KNbI3 in C2/m by r2SCAN+rVV10 => volume 34.0 Å³/atom
TiVB in P-62m by DFT-r2SCAN => shear modulus 136 GPa, Young's modulus 334 GPa
AgAuS in Pnma by r2SCAN+rVV10 => net moment 0.00 μB/atom
Li3RhBi4 in No. 229 by the learned potential PET-MAD, at its own relaxed structure and not DFT's => volume in a learned potential, at its own relaxed structure 21.48 Å³ per atom, formation energy in a learned potential, at its own relaxed structures -0.237 eV per atom, energy above rivals in a learned potential, at its own relaxed structures 174 meV per atom